| crystal | space group | system | theory | remark | result |
|---|---|---|---|---|---|
| (411) TaMo₄Si₃ surface | I4/mcm | - | r²SCAN | - | surface energy per unit area 2.49 J m-2 |
| (100) MgTi₃N surface | Pm3̄m | - | the study of adsorption in HSE06+D4 (starting from r²SCAN's structures) | - | adsorption energy of hydrogen from HSE06 with the D4 dispersion correction -1.06 eV |
| (001) Lu₁₁Y₁₂PdO₂₄(O₂)₁₂ surface | Cm | - | r²SCAN | - | surface energy per unit area 1.01 J m-2 |
| LiMgVO₄ | Cmcm | - | r²SCAN+rVV10 | - | E_form -2.77 eV atom⁻¹ |
| Ca₂PtIrO₆ | P2₁/c | - | r²SCAN | - | density 8.13 g/cm³; signed distance to the hull of all other phases (positive above) 51 meV atom⁻¹; atomisation energy per atom 5.20 eV atom⁻¹ |
| La₇LuNb₂₄O₇₂ | Cm | - | r²SCAN | - | average volume per atom 14.0 Å³ per atom |
| TiGeO₄ | Cmmm | - | derived from HSE06, and from the study of self-trapping (r²SCAN, with the carrier's self-interaction removed), with any spin-orbit correction | - | theoretical band gap (including any spin-orbit correction) minus the self-trapped electron level depth 2.35 eV |
| BaGa(BO3)F2 | P63/m | Ni on B's site | the study of a defect (r²SCAN, along one configuration coordinate) | - | defect luminescence FWHM at 300 K 0.71 eV; Huang-Rhys factor of the defect 25.3 |
| MnTe7S8O32 | P1 | - | HSE | the magnetic order is undecided | largest atomic magnetic moment 2.49 Bohr magnetons; μ_0M_s 0.05 T |
| CaAu₂Si | Pnma | - | r²SCAN | - | density 9.83 g/cm³; signed distance to the hull of all other phases (positive above) 30 meV atom⁻¹; atomisation energy per atom 4.00 eV atom⁻¹; D(EF) 0.25 per eV per atom |
| SrGe₄O₉ | P321 | neutral V_{O} defect | r²SCAN | - | M_tot(with vacancy) − M_tot(pristine) 0.00 Bohr magnetons |
| wolframite-type MgWO4 | P2/c | - | r²SCAN | - | Wulff-averaged surface energy 0.869 J m-2; largest {hkl} Wulff area fraction 23 %; flatness of the Wulff polyhedron 1.48; elongation of the Wulff shape 1.07; sphericity Ψ of the equilibrium particle shape 0.91; nanoparticle formation energy (size 5 nm) -2.576 eV atom⁻¹ |
| Hf₂Zr₃N₄ | P3̄m1 | - | r²SCAN+rVV10 | - | average volume per atom 13.2 Å³ per atom |
| NH4CdCl3-type rubidium lead iodide | - | - | the study of doping limits (r²SCAN+rVV10, against HSE06's band edges) | - | n-type pinning energy below the CBM 0.70 eV; lowest Fermi level attainable by p-type doping, referenced to the VBM -0.04 eV |
| ScTiN₂ | R3̄m | - | r²SCAN | - | density 4.88 g/cm³; signed distance to the hull of all other phases (positive above) -1 meV atom⁻¹; atomisation energy per atom 6.63 eV atom⁻¹ |
| BaSnSb₂ | I4/mcm | - | r²SCAN | - | density 6.05 g/cm³; signed distance to the hull of all other phases (positive above) 17 meV atom⁻¹; atomisation energy per atom 3.25 eV atom⁻¹; D(EF) 0.14 per eV per atom |
| PbVO(P₂O₇) | P2₁2₁2₁ | - | r²SCAN+U | - | density 4.86 g/cm³; signed distance to the hull of all other phases (positive above) 7 meV atom⁻¹ |
| AgAl3As2Te2 | P-4m2 | - | HSE06+D3 | - | theoretical direct band gap 1.59 eV; theoretical SOC-corrected band gap 1.40 eV; density 4.84 g/cm³; signed distance to the hull of all other phases (positive above) 30 meV atom⁻¹ |
| Co₈Ni₂₃Ru | P4/mmm | - | r²SCAN | - | average volume per atom 10.8 Å³ per atom |
| K2CaPbO4 | P2/c | - | r²SCAN+rVV10 | - | E_form -1.93 eV atom⁻¹ |
| (0001) CaGa₂ surface | P6₃/mmc | - | r²SCAN | - | surface energy per unit area 0.93 J m-2 |
| La₂₇MnIr₁₇ | P1 | Mn at infinite dilution | r²SCAN | with the Mn on La | dissolution energy of the dopant -0.03 eV; enthalpy of solution of the dopant at saturation 0.09 eV; change in supercell volume induced by a single dopant atom -7.4 Å³; solute-vacancy binding energy -0.01 eV |
| Li₃YCu₈ | R3m | - | r²SCAN, for its lowest face | - | specific surface energy 1.18 J m-2; WF 3.91 eV |
| SrRh4Ge6 | I-42m | - | RPBE | - | RPBE Ead(OH) -0.41 eV |
| Mn₂Pd₃CuIn₂ | R3m | - | r²SCAN | - | G 41 GPa; Young's modulus E 110 GPa |
| Dy2SnS5 | Pbam | - | r²SCAN | - | density 6.03 g/cm³; signed distance to the hull of all other phases (positive above) 22 meV atom⁻¹ |
| (110) magnesium germanium arsenide surface | I4̄2d | - | r²SCAN+rVV10 | - | depth of the conduction band minimum below the vacuum level in semilocal DFT 3.74 eV; semilocal ionization energy 5.19 eV |
| Sr₁₁ZnV₂₄O₇₂ | Pm | - | HSE | - | theoretical SOC-corrected band gap 4.18 eV |
| (100) ordered Mg₀.₅Zn₀.₅SnAs₂ surface | I4̄ | - | r²SCAN | - | surface energy per unit area 0.83 J m-2 |
| TiMo2AlC2 | P63/mmc | - | r²SCAN | - | E_form -0.52 eV atom⁻¹ |
| calcium orthovanadate | C2/m | - | HSE | - | magnetic moment 0.00 μB/atom |
| Co₃Al₃Si₄ | Im3̄m | - | GGA-PBEsol | - | average volume per atom 13.0 Å³ per atom |